First-principles data

PET-OMAD-S (machine-learned potential) run on BaCa₂Zn₂MgCd (R3m, #160) finished: lowest zone-center optical phonon frequency (negative if imaginary) = 49.85 cm⁻¹
rVV10 run on C₄H₁₂AuN₂O₆ (C2/c, #15) finished: calculated bandgap = 0.00 eV